Simulation summary

| compound | space group | case | method | remark | result |
|---|---|---|---|---|---|
| Pd₂YZn₄ | P4₂/mnm | (100)-oriented surface, t_film = 11.0 Å | PBEsol | - | near-Fermi-level density of states (DOS, window half-width ≈ 0.2 eV) 0.476 states/eV per atom |
| Y2Sb | I4/mmm | - | r2SCAN | - | near-Fermi-level density of states (DOS, window half-width ≈ 0.2 eV) 1.121 states/eV per atom |
| Co₃Ni₄Pt₂ | C2/m | (110)-oriented surface, t_film = 9.7 Å | HISS | doubtful: the cells may be in different spin or electronic states, so their differences needn't come from the stated change | near-Fermi-level density of states (DOS, window half-width ≈ 0.2 eV) 0.222 states/eV per atom; spin polarization near the Fermi level -11.63 %; maximum local spin moment 2.531 Bohr magnetons |
| BaSn2Ge2 | I4/mmm | (100) surface, 9.8 Å film | HSE06 | doubtful | near-Fermi-level density of states (DOS, window half-width ≈ 0.2 eV) 0.383 states/eV per atom |
| RbCuCl₃ (rubidium copper trichloride) | I4/mcm | (100)-oriented surface, t_film = 14.1 Å | PBEsol+D3(BJ) | doubtful: the k-mesh, or the interpolation on it, may be too coarse | near-Fermi-level density of states (DOS, window half-width ≈ 0.2 eV) 0.128 states/eV per atom |
| La5Ga2 | C2/c | (100) surface, 8.0 Å film | mBEEF | - | near-Fermi-level density of states (DOS, window half-width ≈ 0.2 eV) 1.158 states/eV per atom |
| Al₅CuY₃ | P-62m | (10-10)-oriented surface, t_film = 6.0 Å | r2SCAN | - | near-Fermi-level density of states (DOS, window half-width ≈ 0.2 eV) 0.777 states/eV per atom |
| Al₈Rh | I4/mmm | (100)-oriented surface, t_film = 8.4 Å | PBEsol | - | near-Fermi-level density of states (DOS, window half-width ≈ 0.2 eV) 0.393 states/eV per atom |
| Ag₄Pd₃ | Immm | - | LDA | - | near-Fermi-level density of states (DOS, window half-width ≈ 0.2 eV) 0.374 states/eV per atom |
| Sc2PdCu2 | P4/mbm | (100) surface, 13.7 Å film | PBEsol | - | near-Fermi-level density of states (DOS, window half-width ≈ 0.2 eV) 0.774 states/eV per atom |
| Ca₂InPt₂ | C2/c | (010)-oriented surface, t_film = 8.5 Å | HSE06 | - | near-Fermi-level density of states (DOS, window half-width ≈ 0.2 eV) 0.357 states/eV per atom |
| Ti3CoSi2 | Pnnm | (001) surface, 11.2 Å film | PBEsol | - | near-Fermi-level density of states (DOS, window half-width ≈ 0.2 eV) 1.020 states/eV per atom |
| IrO₄Sc | P2₁/c | (010)-oriented surface, t_film = 7.6 Å | MS-PBEl | - | near-Fermi-level density of states (DOS, window half-width ≈ 0.2 eV) 0.454 states/eV per atom |
| Co₂Ge (dicobalt germanide) | Pnma | (100)-oriented surface, t_film = 9.9 Å | r²SCAN+rVV10 | - | near-Fermi-level density of states (DOS, window half-width ≈ 0.2 eV) 0.531 states/eV per atom; spin polarization near the Fermi level -55.85 %; maximum local spin moment 1.982 Bohr magnetons |
| CoNiTa | I4mm | (100)-oriented surface, t_film = 6.2 Å | r2SCAN | - | near-Fermi-level density of states (DOS, window half-width ≈ 0.2 eV) 0.660 states/eV per atom; spin polarization near the Fermi level 24.56 %; maximum local spin moment 1.413 Bohr magnetons |
| LaPt | - | (110) film, about 13 Å thick, with Sm for the outermost La | r2SCAN | - | near-Fermi-level density of states (DOS, window half-width ≈ 0.2 eV) 0.903 states/eV per atom; spin polarization near the Fermi level 41.16 %; maximum local spin moment 5.599 Bohr magnetons |